When the SiH$_2$Cl$_2$/TaC(100) adsorption system with a bare substrate (molecular adsorption, coverage 0.78 nm⁻²) is calculated with vdW-DF2 (remark: at best metastable, as a reacted form is lower in r2SCAN+rVV10), the shortest Cl_ads–Ta_surf bond distance is 2.63 Å.